formula	case	theory	remark	absolute IR intensity A per cell (E-field perpendicular to the surface) [km/mol]
a-SiO2 surface at a coverage of 4.1 OH/nm²	band of the Si-O stretch of OH bonded to Si (mixed with the motion of the slab's own bonds; Si-O stretch of O bonded to Mo and Si; the lower in wavenumber of 2 such; 5 modes per cell) at the reacting site after the step O-H* + O-MoCl4* → (O)2MoCl3* + HCl (earlier: MoCl5 binds at O-H and loses Cl as HCl), 1.5 nm² cell	DFT-PBEsol	not checked against measurements; one small patch, and a learned potential made the glass; another conformer than in r2SCAN+rVV10; the product may have lower forms	48